Simulation summary

PBEsol run on antipolar orthorhombic (Pbca) ZrO2 with S on 6.25% of the anion sites, supercell of Zr32O60S4, σij = 0 for all components (remark: not checked against measurements) finished: energy above the polar orthorhombic phase (Pca2_1) = -26.7 meV per formula unit
DD-PBE0 on HSE06 geometries run on monoclinic ZrO2 (space group P21/c), Ir_Zr, charge +3, spin 2, about C1 symmetry, nucleus: Ir with 6 O at 1.86 to 2.00 Å, part of the defect and with the most spin (remark: transition-metal guests' couplings missed their lab check; the orbital term is left out, and may be large; the isotropic part lacks core polarization) finished: anisotropic ¹⁹³Ir hyperfine constant b (A∥ = a + 2b) = 0.62 MHz
rev-vdW-DF2 run on WF6* dissociation into WF5* and F* on the Si-terminated (112) surface of tetragonal WSi2 with 6.4 preadsorbed Cl atoms per nm², supercell area of 1.24 nm² (remark: the layer has a lower arrangement that the search missed; the surface itself rearranges; may include a further rebuilding of the surface) finished: length of the breaking W-F bond in the transition state = 2.86 Å, magnitude of the imaginary frequency at the transition state in the rigid-slab approximation = 19 cm-1, net charge on the adsorbate at the saddle point (Bader partitioning) = -0.68 e, ZPE(TS) − ZPE(reactant state) = -0.01 eV
r²SCAN run on antipolar Pbca phase of Hf0.5Zr0.5O2 with Zn and W substituted on 6.25% and 6.25% of the cation sites, respectively, cell and ions relaxed to zero stress, single Hf14Zr14Zn2W2O64 SQS cell (remark: not checked against measurements) finished: minimum pseudocubic lattice parameter = 5.007 Å, median of the three pseudocubic lattice parameters = 5.070 Å, length of the longest pseudocubic cell edge = 5.228 Å
harmonic transition-state theory on optB88-vdW//rev-vdW-DF2 run on SiH2I2* → SiH2I* + I* on the Si-terminated NbSi2(10-12) surface with 7.8 CH3/nm² preadsorbed, supercell area of 1.53 nm² (remark: the same calculation in rev-vdW-DF2 missed its lab check on clean surfaces' barriers; the saddle has no imaginary mode on a rigid slab; the surface itself rearranges; the layer rearranges into a higher form than its reference, and a lower one may exist; may include a further rebuilding of the surface; any barrier to entering the layer is left out; an earlier saddle may be higher) finished: log₁₀ of the reaction probability per gas-surface collision at 300 °C, without blocking by the layer = -8.9
r²SCAN run on H interstitial near where Si3N4 meets the (1-100) face of GaN, 2.2 Å into the GaN from interface 2, bonded to 1 N at charge +1, bonded to 3 Ga at charge -1, Fermi level at the VBM of GaN, against H2 molecules (remark: one site in one model; not checked against measurements) finished: formation energy of the defect with charge q = -1 = 4.14 eV
rev-vdW-DF2 run on the reaction H2* → 2 H* on Mo(321) precovered with 3.0 (CH3)3CN per nm², 1.67 nm² cell (remark: not checked against measurements; the layer rearranges into a higher form than its reference, and a lower one may exist; an adsorbed state may be short-lived; it may split as it lands; the layer has a lower arrangement that the search missed; the search may have missed a lower arrangement of the layer) finished: reaction energy relative to isolated adsorbed species, without coadsorbate interactions = -1.51 eV
rev-vdW-DF2 run on one indium atom incorporated on the aluminum sublattice in the outermost plane of the aluminum-terminated (100) face of NiAl (remark: run without spin, though it may be magnetic) finished: height of the indium atom over the uppermost atoms of the pristine surface = 0.77 Å, In displacement from the ideal lattice site = 0.77 Å, minimum In–Ni interatomic distance = 2.97 Å, minimum In–Al interatomic distance = 2.97 Å, net Bader charge of In = -0.02 e, greatest distance moved by a host atom = 0.05 Å
DD-r2SCAN run on monoclinic HfO2, (Sn_Hf–C_O) defect complex, oxygen site having 3 hafnium neighbours, mean distance 2.08 Å, excess of spin-up over spin-down worth 1 μB at charge +3 and 0 μB at charge +2 (remark: it has rearranged away from the named sites; one charge is never the lowest (negative U); such values missed their lab check) finished: Franck–Condon relaxation energy in charge state +3 after a vertical transition from charge state +2 = 1.25 eV, SHR in charge state +3, from the geometry of charge state +2 = 31, ħω_eff, charge state q = +3, along the +3/+2 configuration coordinate = 35 meV, Franck–Condon relaxation energy in charge state +2 after a vertical transition from charge state +3 = 1.49 eV, SHR in charge state +2, from the geometry of charge state +3 = 33, ħω_eff, charge state q = +2, along the +3/+2 configuration coordinate = 41 meV
r²SCAN run on Si (space group Fd-3m), interstitial helium atom at a 90° Shockley partial dislocation, Burgers vector 1/6⟨112⟩, line along ⟨110⟩, glide plane (111), core structure: glide set, with the double-period reconstruction, one defect per 15.4 Å of line (remark: this method missed its lab check) finished: binding energy to the dislocation (positive = attractive) at a Fermi level 0.07 eV above the VBM = 0.56 eV, binding energy to the dislocation (positive = attractive) at a Fermi level 0.59 eV above the VBM = 0.56 eV
DD-r2SCAN run on α-Al2O3 (space group R-3c), Sn on Al's site, net spin 0 μB at charge +1 and 1 μB at charge 0 (remark: one charge is never the lowest (negative U); such values missed their lab check) finished: Franck–Condon relaxation energy in charge state +1 after a vertical transition from charge state 0 = 1.94 eV, SHR in charge state +1, from the geometry of charge state 0 = 37, ħω_eff, charge state q = +1, along the +1/0 configuration coordinate = 46 meV, Franck–Condon relaxation energy in charge state 0 after a vertical transition from charge state +1 = 1.99 eV, SHR in charge state 0, from the geometry of charge state +1 = 38, ħω_eff, charge state q = 0, along the +1/0 configuration coordinate = 46 meV
LDA on r2SCAN+rVV10 geometries run on C2/m β-Ga2O3 as a free-standing (100) film of 6 cation layers, 2×1 surface cell of 35 Å² with 1 Sc on Ga sites in the outermost cation layer, unterminated, Miller indices referred to a 12.2 × 3.0 × 5.8 Å cell (remark: not checked against measurements) finished: solution energy (taking up bixbyite Sc2O3 and giving off β-Ga2O3) = 0.130 eV per Sc, doping-induced shift of the dopant-side vacuum level relative to the far-side vacuum level = -0.30 eV
PBEsol run on bare Rh(111), band of the O-C stretch of CH3 bonded to O (one mode per cell) at the reacting site before the step OMe* → O* + CH3* (earlier: OMe is adsorbed alone), 1.0 nm² cell finished: mean length of the bonds involved in the stretch = 1.426 Å
r2SCAN+rVV10 run on OH-terminated α-cristobalite SiO2(101) with 4.9 OH nm⁻² as single silanols, reaction O-H* + In(acac)3 → O-In(acac)2* + Hacac (first ligand exchange), cell area 1.63 nm² finished: ZPE correction to the activation energy relative to the adsorbed state = -0.11 eV, zero-point energy of the transition state relative to that of the isolated reactants = -0.10 eV, ZPE(adsorbed pre-reaction complex) − ZPE(separated reactants) = 0.01 eV, zero-point vibrational energy (ZPVE) correction to the energy of reaction, from separated reactants to separated products = 0.00 eV
HSE06 on r2SCAN geometries run on InGaZnO4 (amorphous, low density, 5.24 g/cm³), In atom (neighbours O at 2.05, 2.10, 2.21, 2.24, 2.25 and 2.50 Å; nearest metal Ga at 3.08 Å; 5.94 Å from the defect) at an O vacancy with one H 2.5 Å away (charge 0; as H on metal; the missing O was bonded to 1 In, 1 Ga and 1 Zn; the metals nearest to the vacant site are In at 2.0 Å, Zn at 2.2 Å, In at 2.6 Å, Ga at 3.1 Å and Zn at 3.1 Å) (remark: a learned potential made the glass; this form is never the stable one in HSE06) finished: spin-up minus spin-down s-electron count in the atomic PAW sphere = 0.001 electrons, p contribution to the atom's net spin in its projector augmented-wave (PAW) sphere = 0.000 electrons, d component of the site-projected spin magnetisation (PAW sphere) = 0.000 electrons
r²SCAN run on amorphous oxide of In and Zn in the atomic ratio 1:2, In atom (bonded to 6 O; 3.24 Å from the defect) at interstitial H (charge -1; as a hydroxyl; nearest metals Zn at 2.4 Å, In at 2.5 Å, Zn at 2.6 Å, In at 2.7 Å and Zn at 2.7 Å) (remark: not checked against measurements; a learned potential made the glass; it may ionize in a larger cell; metals trap two of the electrons, and in HSE06 such forms are almost never as stable as charge +1; without the cell's charged background, about 0.2 eV higher per unit of positive charge; with the core hole its sign may differ) finished: In 1s XPS binding energy shift (initial-state approximation) referenced to the mean of all In sites in the defect-free film = 0.21 eV, In 1s binding energy shift in the initial-state approximation, relative to the same atom without the defect = 0.05 eV
r²SCAN run on amorphous oxide of Ga and Zn in the atomic ratio 1:2, Zn atom (bonded to 4 O; 3.42 Å from the defect) at interstitial H (charge -1; as H on metal; nearest metals Ga at 1.6 Å, Ga at 2.4 Å, Zn at 3.0 Å, Zn at 3.2 Å and Zn at 3.3 Å) (remark: such values missed their lab check; a learned potential made the glass; usually not the lowest form at this charge; includes a lasting rearrangement of the glass) finished: ⁶⁷Zn quadrupolar coupling constant C_Q = 15.0 MHz, η (EFG) = 0.59
harmonic transition-state theory on RPBE//rev-vdW-DF2 run on fragmentation of adsorbed AlH(CH3) into AlH and CH3 adspecies on Al-terminated Ni2Al3(10-11) finished: log10(k1/s⁻¹), forward step, T = 200 °C = 4.5, log10(k1/s⁻¹), forward step, T = 300 °C = 5.8, log10(k1/s⁻¹), forward step, T = 400 °C = 6.7, log10 kb (s⁻¹ per site, unit coverages) at 300 °C = 5.9
rev-vdW-DF2//r2SCAN+rVV10 run on CF4 on clean β-Si3N4(0001), coverage 0.67 per nm², reacted: split into CF2 (on N) and 2 × F (on Si), 2 C-F bonds opened (remark: not checked against measurements; the surface is metastable, as it has a lower form; other products may be lower) finished: reactive adsorption energy relative to the gas-phase molecule (negative = exothermic) = -5.32 eV
harmonic transition-state theory on RPBE//rev-vdW-DF2 run on I-elimination step cyclo[CH(SiI)CHCHCHCH]* → cyclo[CH(Si)CHCHCHCH]* + I* on a Ti5Si3(0001) slab with Si/Ti termination (remark: the program warned about an electronic state; no saddle, as the path falls straight to the products) finished: log10 kb (s⁻¹ per site, unit coverages) at 300 °C = 3.7
r2SCAN on r2SCAN+rVV10 geometries run on hydroxylated bixbyite In2O3(111) substrate with 3.4 × 10¹⁴ bridging OH groups/cm², C atom (in C5HF6O2; bonded to 3 F and C; C-F 1.32 to 1.35 Å, C-C 1.55 Å) of reacted hexafluoroacetylacetone (enol) (split into C5HF6O2 (on In) and H (on O)), adsorbed at an areal density of 0.56/nm² (remark: other products may be lower) finished: atoms-in-molecules (AIM) charge on C in the ground state = 1.85 e
G0W0@ωB97X-D3(BJ)//ωB97X-D3(BJ) run on gaseous SiF2Cl, name: chlorodifluorosilyl radical (remark: not checked against measurements) finished: EB of occupied level 1 (numbered from the HOMO, degenerate levels grouped) = 10.3 eV, EB of occupied level 2 (numbered from the HOMO, degenerate levels grouped) = 13.0 eV, EB of occupied level 3 (numbered from the HOMO, degenerate levels grouped) = 13.3 eV, EB of occupied level 4 (numbered from the HOMO, degenerate levels grouped) = 15.1 eV, EB of occupied level 5 (numbered from the HOMO, degenerate levels grouped) = 15.5 eV, EB of occupied level 6 (numbered from the HOMO, degenerate levels grouped) = 16.2 eV
r2SCAN+rVV10 run on otherwise H-terminated diamond (111) surface, reaction PH3(g) → PH2* + H* (dissociative adsorption) at two neighbouring top atoms (bare C and bare C), 0.88 nm² supercell (remark: not checked against measurements; a structure isn't fully relaxed; its electronic state is in doubt) finished: adsorption energy before reaction, E(adsorbed) − E(separated) = -0.27 eV, E_rxn (product vs. separated reactants) = -3.27 eV
PW6B95-D3(BJ)//ωB97X-D3(BJ) run on pre-reaction complex of the gas-phase ligand exchange SiH3F + BH3 → SiH4 + BH2F, singlet state (remark: not checked against measurements) finished: H_rel (298 K, separated reactants as zero) = -74.0 kJ/mol